With LAK, we obtain for NiS2 [Pa-3, no. 205] (on the lattice of AgS2) a total magnetic moment per atom of 0.67 Bohr magnetons per atom.
Calculations on wolframite NiWO4 (+1.5% biaxial strain in the (010) plane, other dimensions held) with LDA+U (remark: not the ground state) yield a total magnetic moment per atom of 0.33 Bohr magnetons per atom.